Simulation summary

Calculations on Ti4NbMn5 (P4/mmm) with DFT (r2SCAN) yield a site moments (Nb) of -0.23 μB. With DFT (r2SCAN), we obtain for Eu6CrSi2S14 (P3) a site moments (Cr) of 2.62 μB. With r2SCAN+U, we obtain for LaNiO₃ (P4/mbm, tetragonal) a site moments (Ni) of 1.18 μB. Calculations on KZn2UCl8 (R-3) with r2SCAN+U yield a site moments (U) of 2.73 μB. Calculations on V2Mn3Al (P4/mmm) with DFT (r2SCAN) yield a site moments (V) of -2.04 μB and a site moments (Al) of -0.13 μB. Calculations on Pd3PtAu2 (P4/mmm) with DFT (r2SCAN) yield a site moments (Pt) of 0.45 μB. With r2SCAN+rVV10, we obtain for KLi₃U₂Se₆ (C2/m, monoclinic) a site moments (U) of 1.96 μB. Calculations on Li₃Ce₃PuS₈ (R3̄m, rhombohedral) with DFT (r2SCAN) yield a site moments (Ce) of 0.85 μB and a site moments (Pu) of 4.34 μB. With DFT (r2SCAN), we obtain for Gd₂Fe₁₇C₃ (R3̄m, rhombohedral) a site moments (Gd) of -7.07 μB and a site moments (C) of -0.14 μB. Calculations on Hf₂Co₃Cu₄ (Fmmm, orthorhombic) with DFT (r2SCAN) yield a site moments (Hf) of -0.15 μB. Calculations on C₇H₇Cl₂CuNO (P1̄, triclinic) with r2SCAN+rVV10 yield a site moments (N) of 0.05 μB, a site moments (Cu) of 0.62 μB and a site moments (O) of 0.05 μB. Calculations on Sr₂CePaN₄ (P2/m, monoclinic) with DFT (r2SCAN) yield a site moments (Ce) of 0.65 μB.